First-principles data

amorphous WO3 with 4.1 OH/nm² (model of the native oxide on W), trichloro(cyclopentadienyl)hafnium adsorbed, 1.46 nm² supercell by r2SCAN+rVV10 (remark: not checked against measurements; one patch of a glass that a learned potential made) -> adsorption energy for molecular (undissociated) adsorption, negative if favorable -1.22 eV
aqueous species Al(SO4)2(H2O)4⁻, octahedral, singlet, ligand bound by 2 sulfuryl O; ligand, in any protonation state: sulfate by B3LYP-D4/C-PCM with no outer waters -> O–H bond length for the most positively charged H 0.971 Å, zero-point energy correction 366.4 kJ mol⁻¹, CN_Al 6
wet-etch step in which aqueous HF2⁻ cleaves the SiC or SiCO model cluster Si(CH2SiH3)(OH)2-CH2SiH3 at the Si-C bond, 3 added explicit waters, c(etchant) = 1 mol/L, along the associative path by PBE0-D3(BJ)/SMD//B3LYP-D4 (remark: this method missed its lab check) -> ΔG(separated reactants → reactant complex) at 25 °C 11.1 kJ mol⁻¹, relative Gibbs energy of TS1 (Si-F formation, 25 °C, separated reactants taken as zero) 76.2 kJ mol⁻¹, ΔG(separated reactants → intermediate adduct) at 25 °C 56.2 kJ mol⁻¹, G(TS2) − ΣG(isolated reactants) for Si–C breaking with 3 H transfers at 25 °C 148.4 kJ mol⁻¹, ΔGPC relative to isolated reactants (T = 25 °C) -76.5 kJ mol⁻¹
monoclinic ZrO2 (P21/c), Os on Zr's site, net spin 1 μB at charge -3 and 0 μB at charge -4, in a metastable form at charge -3 by DFT (r2SCAN) (remark: one charge is never the lowest (negative U); such energies were too low in their lab check) -> vertical optical transition energy for electron ionization at q = -4 1.63 eV
single Cr atom on freestanding InSe monolayer with one Se vacancy in the top Se layer by rev-vdW-DF2 on r2SCAN+rVV10 geometries (remark: the same calculation in r2SCAN+rVV10 missed its lab check) -> binding energy at the most stable site, relative to the free atom (positive = bound) 2.94 eV, transition-state energy for penetration relative to the free atom -1.40 eV, energy of the lowest-energy site referenced to the adatom on the pristine sheet -1.34 eV, transition-state energy of through-layer migration, adatom on the pristine layer as reference 0.20 eV
bare Ru(0001), reaction MoO2Cl* → MoO2* + Cl* (further dissociation; following MoO2Cl2 → MoO2Cl* + Cl*; the grafted Mo is bonded to three Ru of the surface), 1.01 nm² cell by transition-state theory on rev-vdW-DF2//r2SCAN+rVV10 (remark: not checked against measurements; a higher saddle may lie on the way) -> log10 of the rate coefficient for crossing the barrier, in s⁻¹, at 100 °C 4.9, log10 of the rate coefficient for crossing the barrier, in s⁻¹, at 200 °C 6.4, log10 of the rate coefficient for crossing the barrier, in s⁻¹, at 300 °C 7.3, log10 of the rate coefficient for crossing the barrier, in s⁻¹, at 400 °C 8.0
strained Si(001)-2x1:Cl (+3.0% in-plane, negative for compression), reaction SiH4(g) + Cl* → H* + SiH3Cl(g) (exchange with a surface group; the two bonds swap partners) at a surface Si atom, 2.51 nm² surface cell by ωB97M-V//r2SCAN+rVV10 (remark: not checked against measurements) -> Ea from the adsorbed state 1.53 eV, apparent activation energy (TS relative to the separated reactants) 1.38 eV, Eb,rev referenced to the adsorbed products 1.63 eV, overall energy barrier including desorption (largest rise from any state to a later one) 1.53 eV
the aqueous cleavage of the B-O bond of B(OH)2-OSi(OH)3 (a cluster model of borosilicate glass) by HF, 3 further explicit waters, etchant at 1 mol/L, associative path by DLPNO-CCSD(T)/CBS//B3LYP-D4 plus ωB97M-V/SMD solvation (remark: this method missed its lab check; in ωB97M-V/SMD it lies below a neighboring minimum, so is no barrier from that side) -> ΔG‡(TS2, H transfer) measured from the separated reactants at 25 °C 36.7 kJ mol⁻¹
Cu (Fm-3m), relaxed [111] tensile loading at a fixed hydrostatic pressure of 4 GPa, with the pressurized crystal as the stress and strain reference by DFT (r2SCAN) (remark: past the first instability in r2SCAN) -> length of the most stretched Cu–Cu bond at 12.5% tensile strain 2.703 Å, length of the most stretched Cu–Cu bond at 15% tensile strain 2.745 Å, length of the most stretched Cu–Cu bond at 17.5% tensile strain 2.787 Å, length of the most stretched Cu–Cu bond at 18.1% tensile strain 2.798 Å, length of the most stretched Cu–Cu bond at 18.8% tensile strain 2.809 Å, length of the most stretched Cu–Cu bond at 20% tensile strain 2.830 Å
ordered PbZr0.5Ti0.5O3 (R3m), nitrogen-on-oxygen substitution, site 9b, coordination shell 1 Zr + 1 Ti + 1 Pb, d_avg = 2.19 Å, growth where it forms most readily, μ_N − μ_N(element) = -1.03 eV, μ_O − μ_O(element) = -2.49 eV by r2SCAN with HSE06 band edges (remark: not checked against measurements) -> defect formation energy at mid-gap 2.78 eV
wurtzite GaN with Lu on 16.7% of the cation sites, (0001) film at -1% biaxial strain, one quasi-random Ga40Lu8N48 cell, uniform polarization reversal through the layered hexagonal structure by r2SCAN+rVV10 (remark: not checked against measurements) -> polarisation switching barrier 507.4 meV per formula unit, relative energy of the reversed state (initial state = 0, dopants not redistributed) 2.0 meV per formula unit, half of the polarisation reversal 2P_s along the c-axis 127.7 μC/cm2
gaseous MoHCl2⁺, triplet, cation of: dichlorohydridomolybdenum by ωB97X-D3(BJ) -> ω_harm (mode 1 of 6, numbered by increasing wavenumber) 91 cm⁻¹, ω_harm (mode 2 of 6, numbered by increasing wavenumber) 174 cm⁻¹, ω_harm (mode 3 of 6, numbered by increasing wavenumber) 476 cm⁻¹, ω_harm (mode 4 of 6, numbered by increasing wavenumber) 483 cm⁻¹, ω_harm (mode 5 of 6, numbered by increasing wavenumber) 570 cm⁻¹, ω_harm (mode 6 of 6, numbered by increasing wavenumber) 2071 cm⁻¹
amorphous InGaZnO4 (cooled at 3 K/ps), Ga atom (bonded to 5 O; 3.44 Å from the defect) at an O vacancy (charge 0; the missing O was bonded to 1 In and 2 Ga; nearest metals Ga at 1.7 Å, In at 1.9 Å, Ga at 2.4 Å, In at 3.3 Å and Ga at 3.4 Å) by DFT (r2SCAN) (remark: such values missed their lab check; a learned potential made the glass) -> C_Q(⁷¹Ga) -9.5 MHz, quadrupolar asymmetry parameter ηQ 0.77
Gd-substituted wurtzite Al0.83Sc0.17N (8.33% cation-site substitution), fully relaxed Al36Sc8Gd4N48 supercell, one special quasi-random structure by r2SCAN+rVV10 -> basal-plane static dielectric constant at fixed strain 9.39, static dielectric constant along c at fixed strain 12.19
zinc- and silicon-codoped wurtzite Al0.75Sc0.25N, with 2.08% and 2.08% of cation sites occupied, respectively, σ = 0, Al34Sc12SiZnN48 SQS (one configuration), lowest path found for P reversal of 48 f.u., no constraint on the path by DFT (r2SCAN) (remark: not checked against measurements) -> polarisation switching barrier 72.5 meV per formula unit
NH3(ads) → NH2(ads) + H(ads) on Si-terminated CoSi2(111) by RPBE//rev-vdW-DF2 (remark: not checked against measurements) -> energy of reaction with all species adsorbed separately -0.21 eV
isolated system of one neutral germanium atom and one neutral gold atom, spin-polarized (unrestricted), lowest state found by scalar-relativistic r2SCAN (remark: spin-contaminated, so the true ground state's may differ) -> N↑ − N↓ at 0.35 Å separation 1
hexafluoroacetylacetone (enol) adsorbed on bare θ-TaN(0001), ending in Ta, molecular adsorption, coverage 1.12 nm⁻² by rev-vdW-DF2 (remark: the surface is metastable, as it has a lower form; at best metastable, as a reacted form is lower in r2SCAN+rVV10) -> length of the shortest adsorbate-to-surface C-Ta bond 2.17 Å
N_O in amorphous In-Ga oxide (In:Ga = 1:1), O site, first coordination shell in the undefected structure: 2 Ga (1.84, 1.86 Å) + 1 In (2.08 Å) by HISS (remark: a learned potential made the glass; not checked against measurements, and a related check on crystals missed; a single hole may be bound too weakly; one site in one model) -> (0/+1) CTL below the CBM 1.02 eV, (-1/0) CTL below the CBM 0.68 eV, (0/+1) CTL above the VBM 2.60 eV, (-1/0) CTL above the VBM 2.93 eV
O vacancy in the interface region of SiO2 on Si(001), model 2, 5.2 Å into a-SiO2 from interface 1, 2 Si neighbors, EF = E_VBM(Si), O2 molecule reference by hybrid DFT (HSE06) (remark: one site in one model; not checked against measurements) -> ΔHf (q = +2) 6.94 eV, ΔHf (q = +1) 7.43 eV, ΔHf (q = 0) 5.80 eV
polar orthorhombic (Pca21) ZrO2 with Sr on 3.12% of the cation sites and Ta on 6.25% of the cation sites, zero stress, single Zr29Ta2SrO64 SQS, single domain, axis 1 ∥ long axis, axis 3 ∥ P (fluorite reference) by r2SCAN+rVV10 (remark: not checked against measurements) -> C11 359 GPa, C22 375 GPa, C33 358 GPa, C23 123 GPa, C13 106 GPa, C12 142 GPa
interstitial Cu in a-Si:H with 10 at.% H, EF = Eg/2 above the VBM by HSE06 on r2SCAN geometries (remark: not checked against measurements; a learned potential made the glass) -> energetically favored charge state 1 e
C2H4 adsorption complex on clean Rh(111), molecular adsorption, coverage 1.01 nm⁻² by r2SCAN+rVV10 -> distortion energy of the surface on adsorption 0.20 eV, molecular deformation energy on adsorption 0.52 eV, adsorbate-surface interaction energy E_int at the adsorbed geometry -2.21 eV, ΔEc,nl on adsorption (nonlocal dispersion term) -0.29 eV, ΔZPE of adsorption 0.05 eV, highest harmonic vibrational frequency of the adsorbate 3160 cm⁻¹
(11-1)/(-1-15) asymmetric tilt interface between two fcc Ir grains in the Σ3 misorientation about [1-10] by DFT (r2SCAN) -> d_min(Ir-Ir) 2.53 Å
an N dangling bond (backed by two Si) near the interface of Si3N4 on Si(111), 3.1 Å into the amorphous Si3N4 from interface 2 by TASK (remark: one site in one model; shallow levels aren't counted) -> charge state of lowest formation energy over the whole Si band gap -1 e
Cl substituting for Ti at the coincidence interface of C54 TiSi2(001) with Si-terminated 3C-SiC(111), substituting on the most compressed Ti site, one solute atom per 0.59 nm², matched at 3:7 surface cells, rotated by 10.7°, SiC strained by 1.6% and 1%, with a the shortest axis and c the longest by DFT (r2SCAN) (remark: not checked against measurements; an idealized interface, with no sites tried inside the SiC; the two sides sheared, so it depends on the coverage; the solute relaxes over 1 Å off that site) -> ΔE_seg from a substitutional site in bulk TiSi2 (negative = attractive) -0.91 eV
α-quartz SiO2 (P3_221), defect pair of a boron-on-silicon substitution and a germanium-on-silicon substitution, charge 0, spin 1/2, about C1 symmetry, nucleus: Si with 4 O at 1.61 to 1.62 Å, 3.92 Å from the atom with the most spin by hybrid DFT (HSE06) (remark: the isotropic part lacks core polarization) -> eigenvalue of A(²⁹Si) closest to zero 0.06 MHz, intermediate-magnitude principal value of the ²⁹Si hyperfine tensor 0.77 MHz, largest-magnitude principal component of A(²⁹Si) 0.83 MHz
reaction MoCl5(g) + 5 Zn(C2H5)2(g) → Mo(s) + 5 Zn(C2H5)Cl(g) + 5 C2H4(g) + 5/2 H2(g) by r2SCAN+rVV10//rev-vdW-DF2 (remark: this method missed its lab check, putting depositions too far uphill) -> electronic energy change of the reaction, ΔE 0.43 eV, Gibbs free energy of reaction at 200 °C and 1 bar partial pressure of each gas -4.48 eV, Gibbs free energy of reaction at 300 °C and 1 bar partial pressure of each gas -5.35 eV, Gibbs free energy of reaction at 400 °C and 1 bar partial pressure of each gas -6.22 eV
In-Ga-Zn oxide (amorphous, 2:1:1 metal atomic ratio), Ga atom (bonded to 4 O; 2.47 Å from the defect) at an O vacancy holding two H (charge 0; as two H on metals; the missing O was bonded to 1 In, 1 Ga and 2 Zn; nearest metals In at 1.9 Å, Ga at 2.0 Å, Zn at 2.1 Å, Zn at 2.2 Å and Zn at 3.6 Å) by HSE06 on r2SCAN geometries (remark: such values missed their lab check; a learned potential made the glass) -> C_Q(⁷¹Ga) 13.5 MHz
NH2/NH-terminated a-Si3N4 (4.3 NH2 nm⁻², 4.3 NH nm⁻²), surface N atom (bonded to 3 H and Si; donating an H bond to N; 0.9 Å below the adsorbate-free surface's top heavy atom) beside reacted MeSO3H (split into CH3O3S (on Si) and H (on N)), adsorption density 0.86 nm⁻² by r2SCAN+rVV10 (remark: one small patch, and a learned potential made the glass; the surface is metastable, as it has a lower form; other products may be lower) -> minimum bond distance r_min(N–H) 1.02 Å, max. N-H bond distance 1.03 Å, length of the N–Si bond 1.89 Å, donated H-bond length (H···N) 2.05 Å
In-Ga-Zn oxide (amorphous, 4:1:1 metal atomic ratio), O atom (bonded to 2 In and 1 Ga; to 2 In and 2 Ga without the defect; 2.51 Å from the defect) at an O vacancy holding one H (charge -1; as H on metal; the missing O was bonded to 2 In and 1 Ga; nearest metals In at 1.7 Å, In at 1.8 Å, In at 2.1 Å, In at 3.0 Å and In at 3.6 Å) by HSE06 on r2SCAN geometries (remark: such values missed their lab check; a learned potential made the glass; it may ionize in a larger cell; metals trap two of the electrons, and in HSE06 such forms are almost never as stable as charge +1) -> ¹⁷O quadrupolar coupling constant C_Q 4.72 MHz
near-interface Ga_Al in an a-Al2O3/a-InGaZnO4 stack, site in the amorphous Al2O3 film, 0.5 Å off interface 1, CN = 4 (O) by TASK (remark: one site in one model; shallow levels aren't counted) -> stable charge q between the valence and conduction band edges of a-InGaZnO4 0.00 e